compound  symmetry  case  theory  remark  result
diamond cubic Si  Fd-3m  vacancy of Si next to a vacancy of Si, charge +1, spin 1/2, about C2h symmetry, nucleus: Si with 3 Si at 2.33 to 2.34 Å, with the most spin, mean of 2 alike  PBEsol on HSE06 geometries  the ground state is unsure; not the lowest state that a search found; the isotropic part lacks core polarization  ²⁹Si isotropic hf coupling (A_xx + A_yy + A_zz)/3 -148 MHz; b(²⁹Si) (A∥ = a + 2b) -26.5 MHz
oxygen–vanadium neutral-atom pair in isolation  -  lowest electronic state found, relative to the separated-atom limit  scalar-relativistic r²SCAN  not checked against measurements  interatomic potential at 0.4 Å 801.1 eV; interatomic potential at 0.45 Å 586.1 eV; interatomic potential at 0.5 Å 426.5 eV; interatomic potential at 0.6 Å 223.8 eV
clean NiSi(010) (Pnma setting, b the shortest axis)  -  Cl atom (bonded to Mo, and to Si of the surface; one of 2 alike) of intact adsorbed MoOCl4, at a coverage of 0.89/nm²  PBEsol ΔSCF on r²SCAN+rVV10 geometries  its lab check passed, but had no case like this; the thin slab distorts; the surface is metastable, as it has a lower form; at best metastable, as a reacted form is lower  binding energy of the Cl 2p3/2 photoemission line (zero at the Fermi level, calibrated using one measured line) 199.05 eV
Al(C2H5)2(CH3O) adsorbed on Al-terminated Al3Ta(110)  -  -  optB88-vdW//rev-vdW-DF2  the same calculation in rev-vdW-DF2 missed its lab check; some starts fell apart, so it may be short-lived  E_ad (negative = bound) -2.16 eV; energy of formation from Al(s), CH4(g), H2O(g) and H2(g) 0.82 eV
O vacancy holding two H in amorphous In-Zn oxide (In:Zn = 5:1)  -  site mean  HSE06 (relaxed in HSE06) + transition-state theory with r²SCAN prefactors  a learned potential made the glass; not checked against measurements; a larger cell would probably lower r2SCAN's barrier at some sites  log₁₀(k/s⁻¹), 2 M–H → M–H + hydroxyl via the lowest barrier, charge state 0, 100 °C -0.2; log₁₀(k/s⁻¹), 2 M–H → M–H + hydroxyl via the lowest barrier, charge state 0, 250 °C 3.7; log₁₀(k/s⁻¹), 2 M–H → M–H + hydroxyl via the lowest barrier, charge state 0, 400 °C 5.9
reaction Ni(iPr-amd)2(g) + 2 SiH4(g) → NiSi2(s) + 2 CH3CH(CH3)NC(CH3)NC(CH3)CH3(g) + 5 H2(g)  -  iPr-amd: N,N'-diisopropylacetamidinate  optB88-vdW//rev-vdW-DF2  this method missed its lab check, putting depositions too far uphill  E_elec(products) − E_elec(reactants) -0.24 eV; free energy change of the reaction at 200 °C, 1 bar of each gas -3.29 eV; free energy change of the reaction at 300 °C, 1 bar of each gas -3.84 eV; free energy change of the reaction at 400 °C, 1 bar of each gas -4.39 eV
the first transition state in the aqueous cleavage of the Ga-N bond of Ga(OH)2(H2O)-NHGa(OH)2(H2O) (a cluster model of GaN) by HO2⁻ (keeping its O-O bond)  -  3 further explicit waters, etchant at 1 mol/L, a path on which the metal first binds the new group; at this point: Ga-O forms and H transfer  ωB97M-V/SMD//B3LYP-D4  -  Wiberg bond order between the central Ga and the leaving N 0.49; intrinsic atomic orbital (IAO) charge on the Ga center 1.28 e; intrinsic atomic orbital (IAO) charge of the departing nitrogen -0.95 e; Wiberg index of the developing Ga···O bond 0.36
clean β-Si3N4(0001) slab  -  band of the rock of CH3 bonded to C (mixed with the rock of CH2 bonded to C and N; the 4th highest in wavenumber of 4 such; one mode per cell) at the reacting site after the step Hf(NEtMe)4 → Hf(NEtMe)3* + NEtMe*, computational cell 1.5 nm² in area  r²SCAN+rVV10  the product may have lower forms  contrib. of named motion to band 47 %
second intermediate in the aqueous cleavage of the Si-N bond of Si(OH)3-NHCH3 (a cluster model of SiCN) by F⁻  -  3 further explicit waters, etchant at 1 mol/L, associative path; at this point: adduct  ωB97M-V/SMD//B3LYP-D4  -  Wiberg bond order between the central Si and the leaving N 0.42; intrinsic atomic orbital (IAO) charge on the Si center 1.88 e; intrinsic atomic orbital (IAO) charge of the departing nitrogen -0.63 e; Wiberg bond order (WBO) of the new silicon–fluorine bond 0.49
substitutional chlorine impurity (Cl_O) in an amorphous oxide of In and Zn in the atomic ratio 2:1  -  in place of an O atom that was bonded to two Zn (2.07, 2.10 Å) and two In (2.17, 2.32 Å)  DD-PBE0  a learned potential made the glass; not checked against measurements; one site in one model; includes a lasting rearrangement of the glass  (+/-) defect level below the bottom of the conduction band -1.34 eV
titanium–strontium neutral-atom pair in isolation  -  lowest electronic state found, relative to the separated-atom limit  scalar-relativistic PBE0  not checked against measurements  interatomic potential at 1.2 Å 56.02 eV; interatomic potential at 1.3 Å 37.39 eV; interatomic potential at 1.4 Å 25.03 eV; interatomic potential at 1.5 Å 16.75 eV; interatomic potential at 1.6 Å 11.22 eV; interatomic potential at 1.8 Å 5.171 eV
[Mg(NH2OH)(H2O)5]2+ cation in aqueous media  -  octahedral, singlet, ligand bound by 1 O on N, protonated at amine N; ligand, in any protonation state: hydroxylamine  B3LYP-D4/C-PCM with no outer waters  -  highest normal-mode frequency (harmonic) 3840 cm-1
the reaction Co(iPr-amd)2(g) → Co(s) + HiPr-amd(g) + CH3CCH(g) + 2 CH3CN(g) + 1/2 C2H4(g) + 2 H2(g)  -  HiPr-amd: N,N'-diisopropylacetamidine, iPr-amd: N,N'-diisopropylacetamidinate  rev-vdW-DF2  this method missed its lab check, putting depositions too far uphill  E_elec(products) − E_elec(reactants) 4.25 eV; free energy change of the reaction at 200 °C, 1 bar of each gas -0.70 eV; free energy change of the reaction at 300 °C, 1 bar of each gas -1.58 eV; free energy change of the reaction at 400 °C, 1 bar of each gas -2.45 eV
a 6-atom Re cluster on W(110)  -  lowest form found, unreacted with the surface  r²SCAN+rVV10  this method missed its lab check  average adatom–adatom binding energy per atom of the cluster, isolated-adatom reference (positive = attractive) 0.25 eV; per-atom energy with the bulk metal as zero 0.75 eV; cohesive energy per atom of the adsorbed cluster, including its bonding to the surface, vs. free atoms (positive = bound) 7.21 eV; reaction energy for dissociation into adsorbed fragments of 4 and 2 atoms 1.08 eV; reaction energy for dissociation into adsorbed fragments of 3 and 3 atoms 1.19 eV
adsorbate-free Rh (111) facet  -  Hf atom (bonded to 4 N, and to 3 Rh of the surface) of intact adsorbed Hf(NMe2)4, at a coverage of 1.01/nm²  PBEsol ΔSCF on r²SCAN+rVV10 geometries  not checked against measurements; less sure for a transition metal in a compound  core-level Hf 4f7/2 binding-energy shift (relative to Hf bonded to 4 N in gaseous Hf(NMe2)4, after adding the adsorbate-free surface's work function) 0.25 eV
wurtzite beryllium oxide  No. 186  oxygen–beryllium divacancy (V_O–V_Be), most favourable atomic arrangement for each defect charge  DFT (r2SCAN)  its two charges lie on unlike sites or axes; not checked against measurements  (-/2-) defect level above the top of the valence band 5.13 eV; pressure coefficient of the (-1/-2) transition level relative to the valence band maximum -3 meV/GPa; ∂(E_CBM − ε(-1/-2))/∂P 52 meV/GPa